Simulation summary

| crystal | case | theory | remark | length of the hop over the barrier [Å] | largest net move of an atom of the glass in the hop over the barrier [Å] | barrier of that single hop from its shallower side (at coarser settings) [eV] | barrier of that single hop from its deeper side (at coarser settings) [eV] |
|---|---|---|---|---|---|---|---|
| hydrogenated amorphous Si network (H<sub>12</sub>Si<sub>108</sub>) in which 10% of the atoms are H | one Ar atom, one simulation cell's bottleneck, ring of 12 Si atoms, centered 1.52 Å from the closest atom of the pristine glass, closest contact Ar···H = 2.39 Å | r²SCAN+rVV10 | a learned potential made the glass; bonds of the glass change | 8.0 | 1.3 | 0.54 | 4.61 |
| phosphosilicate glass with one P to eight Si (modelled as Si32P4O74) | one CO molecule, at one cell's bottleneck, centred 2.21 Å from the nearest atom of the undisturbed glass, closest contact O to O 2.53 Å | r²SCAN+rVV10 | the glass is a bond-switching model | 7.5 | 0.1 | 1.03 | 1.07 |